crystal; symmetry; system; functional; energy per 32-atom cell above the magnetic state with local moments of up to 1.74 μB totaling 5.08 μB [eV]
Al1 Co1; No. 221; freestanding [100]-oriented nanowire, 1.27 nm in diameter,, 32-atom Al16Co16 repeat unit, competing spin configuration, largest moment 1.74 μB, sum of moments 5.3 μB; r²SCAN on rescaled PBEsol geometries; -0.002